Formula & Symmetry & System & Theory & Mean atomic volume [A^3/atom] \\
\hline
orthorhombic MnCoNi$_2$ & Pmmm & [100] axis strained uniaxially by +1% & MEAM (force field) & 11.4 \\